Simulation summary

We ran ωB97X-D3(BJ) on gaseous Ta(NH2)4 (name: tetraamidotantalum) and found that its E$_{ZPE}$ is 2.719 eV.
When polar orthorhombic (Pca21) Hf0.5Zr0.5O2 with Sc on 6.25% of the cation sites and compensating vacancies on 1.56% of the O sites ((001) film at -1% biaxial strain, one quasi-random Hf15Zr15Sc2O63 cell, uniform polarization reversal with the polar and spacer layers swapping roles) is calculated with r2SCAN+rVV10, the mean anion shift relative to the cation sublattice is 0.553 Å and the effective anion charge averaged over the switching path is -2.00 e.
When an O atom (neighbours Zn at 1.93 Å (which has 4 O), Zn at 2.02 Å (4 O), In at 2.06 Å (5 O)) in a-In–Ga–Zn–O with cation ratio In:Ga:Zn = 4:2:3 (undefected host, quenched structure no. 1, broadening width 1 eV, energies corrected to reproduce the experimental peak in ZnO) is calculated with LAK with a full core hole on r2SCAN geometries (remark: not checked against measurements; a learned potential made the glass), the absolute height of the 1st of 3 peaks in the oxygen K-edge absorption spectrum is 0.99 Mb, the cross section at the 2nd of 3 maxima in the O K-edge NEXAFS is 0.55 Mb and the maximum cross-section of the 3rd of 3 peaks in the O K-edge absorption spectrum is 0.42 Mb.
We ran rev-vdW-DF2//r2SCAN+rVV10 on SiH2(NHtBu)2 adsorbed on amorphous Si3N4 with 4.3 NH2 and 4.3 NH per nm² (coverage 0.43 per nm², intact) (remark: not checked against measurements; one small patch, and a learned potential made the glass; the surface is metastable, as it has a lower form) and found that its E$_{ads}$ (negative for stable adsorption) is -0.82 eV.